The initial uptake of bis(cyclopentadienyl)dihydridomolybdenum with no inhibitor on model native CuO_x surface (Cu₂O(100), 5.6 bridge-bonded OH per nm²) relative to an amorphous SiO₂ surface (4.1 OH per nm²) (precursor at 10 Pa) was studied in transition-state theory on optB88-vdW//r2SCAN+rVV10 (no better than guessing on published processes) (remark: r2SCAN+rVV10 missed its lab check on sticking probabilities; first steps on ideal surfaces, not a film's selectivity; one patch of a glass that a learned potential made; the limits are for a further step that takes 1 s or no time; the slab has a lower form; this approach missed its lab check on selectivity; uptake on SiO2 may be too high; uptake on oxidised Cu may be too low), where its lower limit of log10 of the uptake rate on oxidized Cu over that on SiO₂ at 150 °C equals -13.2, its lower limit of log10 of the uptake rate on oxidized Cu over that on SiO₂ at 250 °C equals -10.5, its upper bound on log10(rox-Cu/r_SiO₂) at 150 °C equals -10.3 and its upper bound on log10(rox-Cu/r_SiO₂) at 250 °C equals -8.4.